Simulation summary

| Crystal | Space group | Method | Shear modulus (VRH average) [GPa] | Aggregate Young's modulus Y (VRH) [GPa] | Poisson's ratio ν_H in the Hill approximation | v_L (polycrystal) [km s⁻¹] | Transverse elastic wave velocity in the polycrystal [km s⁻¹] | Θ_D (elastic) [K] |
|---|---|---|---|---|---|---|---|---|
| V₃TaCN | #8 | GGA-PBEsol | 136.1 | 344.7 | 0.267 | 6.955 | 3.923 | 579.6 |